## CaCu4As2 (space group R-3m, rhombohedral), Hg-on-Cu substitution (HgCu) (next to 4 As and 6 Cu), 1 in every 16 substituted
DFT-HSE06 results
remark: doubtful
substitution energy E_sub: 1.27 eV

## Hf3Zr3AuSb2 (space group P31m), Pb substituting for Sb, 1 in 6
DFT-HSE06 results
substitution energy E_sub: 1.43 eV

## TiNbSi2As2 (space group P4mm, tetragonal), Mn-on-Ti substitution (MnTi), 1 in every 4 substituted
DFT-PBEsol results
substitution energy E_sub: 1.95 eV

## InGaSe2 (space group Pmm2), Ge substituting for Ga (site 2 of 2), 1 in 8
MACE-MPA-0+D3(BJ) (machine-learned potential) results
substitution energy E_sub: 0.99 eV